Computed values

Compound & Case & Theory & Remark & Result \\
\hline
clean W(110) & tricarbonyl(cycloheptatriene)molybdenum adsorbed on a full inhibitor layer of bis(dimethylamino)dimethylsilane (bound by SiMe2(NMe2)2 → SiC4H12N* + C2H6N*; 1.3 per nm²), less one molecule per cell,, 1.48 nm² cell, gas at 10 Pa & transition-state theory on r²SCAN+rVV10 & not checked against measurements; the adsorbed molecule has taken so much charge that it has all but reacted; with estimated vibrations & log10 of the equilibrium fractional coverage by the intact molecule, ignoring reactions (250 °C) 0.0 \\
bare Ru(0001) & tricarbonyl(1,3-cyclohexadiene)ruthenium adsorbed on a full inhibitor layer of acetic acid (bound by AcOH → C2H3O2* + ½ H2; 7.6 per nm²), 1.57 nm² cell, gas at 10 Pa & transition-state theory on optB88-vdW//r²SCAN+rVV10 & not checked against measurements; with estimated vibrations & log10 of the equilibrium fractional coverage by the intact molecule, ignoring reactions (250 °C) -9.3 \\
methyl-functionalized amorphous SiO₂ (model of SiOCH) with 2.8 Si-CH₃/nm² and 1.4 OH/nm² & tricarbonyl(trimethylenemethane)ruthenium adsorbed on a full inhibitor layer of methanesulfonic acid (bound by MeSO3H + OH* → CH3SO3* + H2O; 0.7 per nm²), 1.45 nm² cell, gas at 10 Pa & transition-state theory on HSE06-D3(BJ)//r²SCAN+rVV10 & not checked against measurements; one patch of a glass that a learned potential made; the slab may have a lower form; with estimated vibrations & log10 of the equilibrium fractional coverage by the intact molecule, ignoring reactions (250 °C) -9.0 \\
amorphous Si3N4 with 4.3 NH2 and 4.3 NH per nm² & 1-hexyne adsorbed, 1.16 nm² cell, gas at 10 Pa & transition-state theory on ωB97M-V//r²SCAN+rVV10 & not checked against measurements; one patch of a glass that a learned potential made; the slab has a lower form & log10 of the equilibrium fractional coverage by the intact molecule, ignoring reactions (250 °C) -5.8 \\
bare Cu(111) & tetrakis(ethylmethylamido)hafnium adsorbed on a full inhibitor layer of ethanol (bound by EtOH → C2H5O* + ½ H2; 4.7 per nm²), 1.48 nm² cell, gas at 10 Pa & transition-state theory on rev-vdW-DF2//r²SCAN+rVV10 & not checked against measurements; with estimated vibrations & log10 of the equilibrium fractional coverage by the intact molecule, ignoring reactions (250 °C) -11.4 \\
clean Mo(110) & tetrakis(dimethylamido)molybdenum adsorbed on a full inhibitor layer of acetic acid (bound by AcOH → C2H3O* + O* + ½ H2; 3.9 per nm²), 1.54 nm² cell, gas at 10 Pa & transition-state theory on optB88-vdW//r²SCAN+rVV10 & not checked against measurements; the adsorbed precursor is ionized, so this holds only at about one per cell; with estimated vibrations & log10 of the equilibrium fractional coverage by the intact molecule, ignoring reactions (250 °C) -2.3 \\
non-crystalline Al₂O₃ with 7.2 surface OH groups per square nanometer & dicarbonyl(methylcyclopentadienyl)(nitrosyl)molybdenum adsorbed on a full inhibitor layer of (dimethylamino)trimethylsilane (bound by SiMe3(NMe2) + H* → SiC3H9* + C2H7N; 2.7 per nm²), 1.11 nm² cell, gas at 10 Pa & transition-state theory on ωB97M-V//r²SCAN+rVV10 & not checked against measurements; one patch of a glass that a learned potential made; the slab has a lower form; with estimated vibrations & log10 of the equilibrium fractional coverage by the intact molecule, ignoring reactions (250 °C) -6.6 \\
bare TiN(100) & bis(ethylcyclopentadienyl)ruthenium adsorbed on a full inhibitor layer of benzotriazole (bound by benzotriazole → C6H4N3* + ½ H2; 5.0 per nm²), less one molecule per cell,, 1.78 nm² cell, gas at 10 Pa & transition-state theory on rev-vdW-DF2//r²SCAN+rVV10 & not checked against measurements; with estimated vibrations & log10 of the equilibrium fractional coverage by the intact molecule, ignoring reactions (250 °C) -9.6 \\
non-crystalline TiO₂ with 4.1 surface OH groups per square nanometer & MoCl5 adsorbed on a full inhibitor layer of (dimethylamino)trimethylsilane (bound by SiMe3(NMe2) + H* → SiC3H9* + C2H7N; 3.4 per nm²), less one molecule per cell,, 1.46 nm² cell, gas at 10 Pa & transition-state theory on HSE06-D3(BJ)//r²SCAN+rVV10 & not checked against measurements; one patch of a glass that a learned potential made; with estimated vibrations & log10 of the equilibrium fractional coverage by the intact molecule, ignoring reactions (400 °C) -7.2 \\
non-crystalline HfO₂ with 6.7 surface OH groups per square nanometer & tricarbonyl(trimethylenemethane)ruthenium adsorbed on a full inhibitor layer of trimethoxy(propyl)silane (bound by Si(nPr)(OMe)3 + H* → SiC5H13O2* + CH4O; 2.5 per nm²), less one molecule per cell,, 1.19 nm² cell, gas at 10 Pa & transition-state theory on r²SCAN+rVV10 & not checked against measurements; one patch of a glass that a learned potential made; with estimated vibrations & log10 of the equilibrium fractional coverage by the intact molecule, ignoring reactions (250 °C) -7.7 \\